With PET-MAD-S 1.6+D3(BJ) (machine-learned potential), we obtain for the cesium rubidium potassium chloride Cs$_2$RbKCl$_4$ [P2/m] a G$_H$ of 8.55 GPa, a Hill Young's modulus E$_H$ of 21.90 GPa, a highest phonon frequency at q = 0 for the cell used in the calculation of 151.2 cm^-1, a Poisson's ratio from the Hill-averaged bulk and shear moduli of 0.281, a polycrystalline P-wave velocity of 3.070 km s⁻¹ and a transverse acoustic velocity v$_T$ in polycrystalline form of 1.693 km s⁻¹.
With Stillinger-Weber (force field), we obtain for Hg$_4$S$_4$TeZn [Imm2] a G$_H$ of 17.76 GPa, a Hill Young's modulus E$_H$ of 48.93 GPa, a Poisson's ratio from the Hill-averaged bulk and shear moduli of 0.378, a polycrystalline P-wave velocity of 3.506 km s⁻¹, a transverse acoustic velocity v$_T$ in polycrystalline form of 1.554 km s⁻¹ and a Debye temperature from elastic constants of 177.7 K.
With PET-MAD-S 1.6 (machine-learned potential), we obtain for InGaAl3As5 [Imm2] a G$_H$ of 36.57 GPa, a Hill Young's modulus E$_H$ of 92.44 GPa, a Poisson's ratio from the Hill-averaged bulk and shear moduli of 0.264, a Vickers hardness H$_V$ from an empirical formula of 5.522 GPa, a polycrystalline P-wave velocity of 5.066 km s⁻¹ and a transverse acoustic velocity v$_T$ in polycrystalline form of 2.869 km s⁻¹.
With SevenNet-l3i5+D3(BJ) (machine-learned potential), we obtain for BaLa$_4$Mg$_2$O$_{10}$Sr [I422] a G$_H$ of 58.00 GPa, a Hill Young's modulus E$_H$ of 147.4 GPa, an elastic tensor component C$_{11}$ of 181.1 GPa, an elastic tensor component C$_{12}$ of 66.18 GPa, an elastic tensor component C$_{13}$ of 69.00 GPa and an elastic tensor component C$_{33}$ of 194.8 GPa.
Calculations on the lutetium nitride Lu$_2$N [I4$_1$/amd] with PET-OMat-S (machine-learned potential) yield a G$_H$ of 54.20 GPa, a Hill Young's modulus E$_H$ of 135.4 GPa, an elastic tensor component C$_{11}$ of 176.4 GPa, an elastic tensor component C$_{12}$ of 60.81 GPa, an elastic tensor component C$_{13}$ of 54.18 GPa and an elastic tensor component C$_{33}$ of 128.0 GPa.
With Stillinger-Weber (force field), we obtain for CdHg2ZnTeS3 [Cm] a G$_H$ of 26.67 GPa, a Hill Young's modulus E$_H$ of 70.58 GPa, a highest phonon frequency at q = 0 for the cell used in the calculation of 404.9 cm^-1, a CdHg$_2$ZnTe$_4$–CdHg$_2$ZnS$_4$ mixing energy (Cm endmembers as reference) of 46.54 meV per atom, a Poisson's ratio from the Hill-averaged bulk and shear moduli of 0.323 and a polycrystalline P-wave velocity of 3.964 km s⁻¹.
Calculations on the barium strontium calcium oxide BaSr$_2$Ca$_2$O$_5$ [C2/m] with SevenNet-0 (machine-learned potential) yield a G$_H$ of 48.08 GPa, a Hill Young's modulus E$_H$ of 120.6 GPa, a highest phonon frequency at q = 0 for the cell used in the calculation of 403.5 cm^-1, a BaSr$_4$O$_5$–BaCa$_4$O$_5$ mixing energy (C2/m endmembers as reference) of 12.72 meV per atom, a Poisson's ratio from the Hill-averaged bulk and shear moduli of 0.254 and a polycrystalline P-wave velocity of 5.636 km s⁻¹.
With PET-OMat-S (machine-learned potential), we obtain for intermetallic Au$_2$CuIn [I4/mmm] a G$_H$ of 12.51 GPa, a Hill Young's modulus E$_H$ of 36.11 GPa, an elastic tensor component C$_{11}$ of 115.6 GPa, an elastic tensor component C$_{12}$ of 99.77 GPa, an elastic tensor component C$_{13}$ of 99.41 GPa and an elastic tensor component C$_{33}$ of 114.9 GPa.
With PET-MAD-S 1.6 (machine-learned potential), we obtain for the rubidium sodium cadmium fluoride RbNaCdF$_6$ [P312] a G$_H$ of 8.44 GPa, a Hill Young's modulus E$_H$ of 22.39 GPa, an elastic tensor component C$_{11}$ of 33.26 GPa, an elastic tensor component C$_{12}$ of 20.78 GPa, an elastic tensor component C$_{13}$ of 14.67 GPa and an elastic tensor component C$_{33}$ of 29.49 GPa.
With DFT (r2SCAN), we obtain for the cesium potassium gallium iodide Cs$_3$KGaI$_5$ [P1] a G$_H$ of 4.07 GPa, a Hill Young's modulus E$_H$ of 10.51 GPa, a highest phonon frequency at q = 0 for the cell used in the calculation of 107.5 cm^-1, a K$_4$GaI$_5$–Cs$_4$GaI$_5$ mixing energy (I4 endmembers as reference) of 7.155 meV per atom, a Poisson's ratio from the Hill-averaged bulk and shear moduli of 0.293 and a polycrystalline P-wave velocity of 1.960 km s⁻¹.
With DFT-LDA, we obtain for the vanadium platinum silicide V$_6$PtSi [Pm$\bar{3}$] a G$_H$ of 110.2 GPa, a Hill Young's modulus E$_H$ of 286.4 GPa, an elastic tensor component C$_{11}$ of 406.4 GPa, an elastic tensor component C$_{12}$ of 154.5 GPa, an elastic tensor component C$_{44}$ of 100.8 GPa and a Poisson's ratio from the Hill-averaged bulk and shear moduli of 0.300.
With PET-OMAD-S (machine-learned potential), we obtain for In3GaP3Bi [Pmm2] a G$_H$ of 23.71 GPa, a Hill Young's modulus E$_H$ of 62.32 GPa, a Poisson's ratio from the Hill-averaged bulk and shear moduli of 0.315, a polycrystalline P-wave velocity of 3.940 km s⁻¹, a transverse acoustic velocity v$_T$ in polycrystalline form of 2.049 km s⁻¹ and a Debye temperature from elastic constants of 229.5 K.
With DFT (PBEsol), we obtain for the cesium potassium titanium fluoride CsKTiF$_6$ [P312] a G$_H$ of 6.88 GPa, a Hill Young's modulus E$_H$ of 18.23 GPa, an elastic tensor component C$_{11}$ of 35.74 GPa, an elastic tensor component C$_{12}$ of 22.85 GPa and an elastic tensor component C$_{13}$ of 10.66 GPa.
With DFT (PBEsol), we obtain for AlGe$_2$O$_7$Sc [C2] a G$_H$ of 38.70 GPa, a Hill Young's modulus E$_H$ of 107.1 GPa, a Poisson's ratio from the Hill-averaged bulk and shear moduli of 0.383, a polycrystalline P-wave velocity of 6.828 km s⁻¹ and a transverse acoustic velocity v$_T$ in polycrystalline form of 2.970 km s⁻¹.
With MACE-MPA-0 (machine-learned potential), we obtain for the rubidium cesium technetium oxide Rb$_2$CsTcO$_4$ [I$\bar{4}$] a G$_H$ of 6.23 GPa, a Hill Young's modulus E$_H$ of 17.06 GPa, an elastic tensor component C$_{11}$ of 49.98 GPa, an elastic tensor component C$_{12}$ of 15.86 GPa, an elastic tensor component C$_{13}$ of 18.61 GPa and an elastic tensor component C$_{33}$ of 18.59 GPa.
With DFT (PBEsol), we obtain for Hf2SiGeO8 [I-4m2] a G$_H$ of 100.3 GPa, a Hill Young's modulus E$_H$ of 262.0 GPa, a highest phonon frequency at q = 0 for the cell used in the calculation of 978.2 cm^-1, a HfSiO$_4$–HfGeO$_4$ mixing energy (I41/amd endmembers as reference) of 6.352 meV per atom, a Poisson's ratio from the Hill-averaged bulk and shear moduli of 0.306 and a polycrystalline P-wave velocity of 7.013 km s⁻¹.